r2SCAN meta-GGA gives a (1 0 0)-oriented surface of La4Li6NaO24V8 (space group Pmm2) a surface energy of 1.11 J/m2.
r2SCAN meta-GGA gives a (1 1 1)-oriented surface of Pd4Sb4TiY3 (space group P-43m) a surface energy of 1.31 J/m2.
r2SCAN+rVV10 predicts that a (10-11)-oriented surface of HgPRb2 (space group R-3m) has a surface energy of 0.25 J/m2.
r2SCAN meta-GGA predicts that a (1 0 1)-oriented surface of Mg3Sb2 (space group I41/acd) (remark: perhaps lowered by a distortion) has a surface energy of 0.58 J/m2.
r2SCAN+rVV10 gives a (1 0 1)-oriented surface of AgCdCuGeSe4 (space group I-4) a surface energy of 0.56 J/m2.
r2SCAN meta-GGA predicts that a (0 2 1)-oriented surface of Cr2GeSnTiZr (space group Pmc21) has a surface energy of 1.56 J/m2.
r2SCAN meta-GGA predicts that a (0 1 2)-oriented surface of CuNiSi2V2 (space group Pmn21) has a surface energy of 2.35 J/m2.
r2SCAN+rVV10 gives a (0001)-oriented surface of CoSe2 (space group P-3m1) (treated as non-magnetic) a surface energy of 0.36 J/m2.
r2SCAN+rVV10 gives the (213) surface of Li2HgTe2 (space group I-42d) a surface energy of 0.26 J/m2.
r2SCAN meta-GGA predicts that a (1 0 1)-oriented surface of AlGeLiSe4 (space group I-4) (remark: perhaps lowered by a distortion) has a surface energy of 0.53 J/m2.
r2SCAN+rVV10 gives a (0 1 -2)-oriented surface of As14CrCs10I2O4 (space group P1) (treated as non-magnetic) (remark: perhaps lowered by a distortion) a surface energy of 0.24 J/m2.
r2SCAN meta-GGA predicts that a (1 0 5)-oriented surface of CoFe6Rh2 (space group I4/mmm) has a surface energy of 2.58 J/m2.